Computed values

According to HSE06 at r²SCAN's lattice, a Si–vacancy defect pair (SiHf–VHf) in monoclinic hafnium oxide (q = -4, point group C1) has an average Si–O bond length over 2 bonds to the defect Si of 1.577 angstrom.